DFT results

Task: estimate the MACE-MPA-0+D3(BJ) (machine-learned potential) result for Ba2CdSeO6 (space group Fm-3m).
Answer: G_Hill 55.58 GPa, Young's modulus (Voigt–Reuss–Hill average) 141.5 GPa, elastic stiffness coefficient c11 172.5 GPa, elastic stiffness coefficient c12 69.34 GPa, elastic stiffness coefficient c44 58.43 GPa and ν (Hill average) 0.273

Task: estimate the PET-OMat-S (machine-learned potential) result for NiGa2Al6 (space group P-62m).
Answer: volume 16.2 Å³/atom

Task: estimate the PET-MAD-S 1.6 (machine-learned potential) result for antiperovskite Ca3AuN (remark: without LO-TO splitting).
Answer: maximum zone-center phonon frequency (no LO-TO splitting) 340 1/cm

Task: estimate the DFT-PBEsol result for NbAgNi4 (space group F-43m).
Answer: volume 12.3 Å³/atom

Task: estimate the DFT-HSE06 result for W3Ti (space group Pmm2).
Answer: volume 16.0 Å³/atom

Task: estimate the DFT (LDA) result for PbCdSe2 (space group R3m).
Answer: elastic stiffness coefficient c13 28.13 GPa, elastic stiffness coefficient c33 93.10 GPa, elastic stiffness coefficient c44 8.11 GPa and ν (Hill average) 0.373

Q: What does DFT-r2SCAN give for AuAl (space group Pnma)?
A: The volume is 17.2 Å³/atom.

Q: What does DFT-r2SCAN give for Ge3C (space group R3m)?
A: The formation energy from the elements is 0.56 eV atom⁻¹.

Task: estimate the SevenNet-l3i5 (machine-learned potential) result for Cu2GeS2Te (space group Imm2) (+2% [010] uniaxial strain).
Answer: softest optical mode frequency at q = 0 (negative if unstable) 64.94 1/cm

Task: estimate the OFR2 result for Cr3Si (space group Pm-3n).
Answer: electronic DOS in a window of about ±0.2 eV centered on the Fermi energy 0.672 states/eV per atom

Q: What does MACE-MPA-0 (machine-learned potential) give for V5RhAl2 (space group P-4m2) (remark: without LO-TO splitting)?
A: The maximum zone-center phonon frequency (no LO-TO splitting) is 329 1/cm.

Q: What does PET-OMat-S (machine-learned potential) give for Mg5Ag3 (space group Cmmm)?
A: The softest optical mode frequency at q = 0 (negative if unstable) is 40.30 1/cm.